A surface Ni atom (bonded to 6 Si, and to Ru of the adsorbate; 1.5 Å below the adsorbate-free surface's top heavy atom) beside reacted RuO4 (split into O3Ru (on Ni and Si) and O (on Si)) on bare (010) surface of NiSi (space group Pnma, b < a and b < c) (adsorption density 0.89 nm⁻²) was studied in PBEsol ΔSCF on r2SCAN+rVV10 geometries (remark: its lab check passed, but had no case like this; the thin slab distorts; the surface is metastable, as it has a lower form; other products may be lower), where its Ni 2p3/2 BE shift from the substrate signal equals -0.25 eV.
A Ta atom occupying a Si lattice site (Ta_Si) in β-N4Si3 (chemical potentials referenced to the elemental phases) was studied in rev-vdW-DF2 with HSE06 band edges (remark: not checked against measurements), where its defect formation energy with E_F halfway between the VBM and CBM equals 2.77 eV and its lowest-formation-energy charge state at midgap equals 1 e.
A surface Hf atom (bonded to 6 O, and to 2 F of the adsorbate; 2.0 Å below the adsorbate-free surface's top heavy atom) beside the adsorbed product of the step O-MoF5* + H2O → O-MoF4(OH)* + HF (earlier: MoF6 binds at O-H and loses F as HF) on (-111)-oriented monoclinic HfO2 after surface hydroxylation (2.3 × 10¹⁴ terminal and 2.3 × 10¹⁴ bridging OH groups/cm²) (adsorption density 0.76 nm⁻²) was studied in r2SCAN ΔSCF on r2SCAN+rVV10 geometries (remark: its lab check passed, but had no case like this; the product may have lower forms; less sure for a transition metal in a compound), where its Hf 4f7/2 BE shift from the substrate signal equals 0.38 eV, its initial-state Hf 4f7/2 chemical shift referenced to the substrate signal equals 0.26 eV and its final-state contribution to the Hf 4f7/2 core-level shift relative to the substrate peak equals 0.12 eV.
Within r2SCAN+rVV10//rev-vdW-DF2, HI* + O* → OH* + I* on the mixed aluminum–cobalt-terminated (110) surface of CoAl (remark: the same calculation in rev-vdW-DF2 missed its lab check; no saddle was found on the path; the slab's lower magnetic state isn't used) is found to have an energy barrier of the proposed pathway from the isolated adsorbed reactants of 0.08 eV.